Computed values

formula & symmetry & theory & result \\
\hline
KTlBeI4 & P2_1/m & r2SCAN+rVV10 & ⟨q_Bader⟩(K) 0.84 e; ⟨q_Bader⟩(Tl) 0.66 e; ⟨q_Bader⟩(Be) 1.62 e; ⟨q_Bader⟩(I) -0.78 e \\
ordered NaBr0.25Cl0.75O3 & R3 & r²SCAN & shortest Cl–O bond length 1.49 angstrom; shortest Br–O bond length 1.66 angstrom; shortest Na–O bond length 2.36 angstrom \\
C40 tantalum digermanide & - & r²SCAN & real part of the dielectric function at 633 nm 23; imaginary part of the dielectric constant at a wavelength of 633 nm 28 \\
TlCu2SnF8 & P-1 & r2SCAN+U & Tl 6s partial density of states at the Fermi level per eV per Tl atom 0.015; Tl 6p partial density of states at the Fermi level per eV per Tl atom 0.033; Cu 3d partial density of states at the Fermi level per eV per Cu atom 1.79; Sn 5s partial density of states at the Fermi level per eV per Sn atom 0.039; Sn 5p partial density of states at the Fermi level per eV per Sn atom 0.010; F 2p partial density of states at the Fermi level per eV per F atom 0.081 \\
BiCuF6 & R-3 & r²SCAN & ratio of bulk to shear moduli (K/G) 0.87; longitudinal sound velocity vL 2.83 km s⁻¹; transverse speed of sound 1.91 km s⁻¹; average sound velocity 2.08 km s⁻¹; Debye temperature TD 255 K; amorphous limit of the lattice thermal conductivity 0.63 W m-1 K-1 \\
Cs2MnW3O12 & R-3m & r2SCAN+U & E_form -2.2 eV atom⁻¹ \\
C24H24BN & I-42m & r2SCAN+rVV10 & electric field gradient (EFG) Vzz at boron nuclei 0.04 ×10²¹ V/m²; electric field gradient asymmetry η at the boron nucleus 0.00; B quadrupolar coupling constant CQ (absolute value) 0.039 MHz; highest zero-field quadrupole resonance frequency of the B nuclei 0.020 MHz; electric field gradient (EFG) Vzz at nitrogen nuclei -0.088 ×10²¹ V/m²; electric field gradient asymmetry η at the nitrogen nucleus 0.00 \\
C44H22F4N4 & P-1 & r2SCAN+rVV10 & ⟨q_Bader⟩(C) 0.14 e; ⟨q_Bader⟩(H) 0.06 e; ⟨q_Bader⟩(N) -1.22 e; ⟨q_Bader⟩(F) -0.67 e \\
YMgZn5 & Pnma & r²SCAN & DOS at EF 0.34 per eV per atom \\
Mg4NiGa3 & Pmm2 & r²SCAN & lightness (L*) 84; CIELAB a* 3; CIELAB yellow-blue coordinate b* -3; metric chroma C*ab 4 \\
ZnAlVO4 & Imma & r2SCAN+U & E_form -2.6 eV atom⁻¹ \\
HP-vanadyl pyrophosphate & - & r2SCAN+U & Néel point 7.8 K; mean-field estimate of the ordering temperature 24 K; Weiss constant θ -15 K; magnon bandwidth 12 meV; speed of the fastest magnons 5.4 km s⁻¹; spin-wave velocity along the slowest direction 0.74 km s⁻¹ \\
BaAg2AuIn & Imm2 & r²SCAN & Drude plasma frequency 4.88 eV; Fermi-surface rms average of vF 8.01 ×10⁵ m/s; bulk resistivity × electron mean free path 17.0 ×10⁻¹⁶ Ω m²; lowest Drude plasma frequency 4.01 eV; maximum plasma frequency 5.34 eV; ρλ along the most favorable axis 14.4 ×10⁻¹⁶ Ω m² \\
US4Cl & P-1 & r2SCAN+rVV10 & electron effective mass 6.50 m0 \\
PbGa2PaBr8 & P2/m & r2SCAN+rVV10 & density-of-states mass of conduction electrons 5.5 m0; effective conduction band density of states (300 K) 3.3e+20 per cm³; gap to the next-higher conduction band in the same spin channel 0.00 eV; spin splitting between the conduction band edges 0.36 eV; mdh* 18 m0; effective density of states for holes at T = 300 K 1.9e+21 per cm³ \\
Rb2LiGaAs2 & Ibam & r2SCAN+rVV10 & K 25.8 GPa \\